Calculated properties

HSE06 predicts that Sr on Ga's site in wurtzite GaN (space group P63mc) (charge +1, spin 1, about Cs symmetry, nucleus: Ga with 4 N at 1.91 to 1.99 Å, 1.99 Å from the atom with the most spin, mean of 2 alike) (remark: the isotropic part lacks core polarization) has a smallest-magnitude principal value of the ⁶⁹Ga hyperfine tensor of -34.3 MHz, a gallium-69 hyperfine parameter along the principal axis of second-strongest coupling of -36.2 MHz and a ⁶⁹Ga principal hyperfine coupling constant (largest in magnitude) of -38.6 MHz. HSE06 gives the Te–vacancy complex (Te_As–V_Ga) in GaAs (charge 0, spin 1, about C3v symmetry, nucleus: Ga with 4 As at 2.45 to 2.48 Å, 2.46 Å from the atom with the most spin, mean of 6 alike) (remark: the ground state is unsure; probably depends on the cell's size; the isotropic part lacks core polarization) a smallest-magnitude principal value of the ⁶⁹Ga hyperfine tensor of -4.84 MHz, a gallium-69 hyperfine parameter along the principal axis of second-strongest coupling of -16.4 MHz and a ⁶⁹Ga principal hyperfine coupling constant (largest in magnitude) of -17.8 MHz. HSE06 gives the Be–Sn complex (Be_Ga–Sn_Ga) in beta-Ga2O3 (charge +1, spin 1/2, on the Ga site with 4 O at a mean 1.84 Å and the Ga site with 6 O at a mean 2.00 Å, about Cs symmetry, nucleus: Ga with 6 O at 1.94 to 2.09 Å, 4.18 Å from the atom with the most spin, mean of 2 alike) (remark: the isotropic part lacks core polarization) a smallest-magnitude principal value of the ⁶⁹Ga hyperfine tensor of -2.82 MHz, a gallium-69 hyperfine parameter along the principal axis of second-strongest coupling of -3.41 MHz and a ⁶⁹Ga principal hyperfine coupling constant (largest in magnitude) of -3.57 MHz.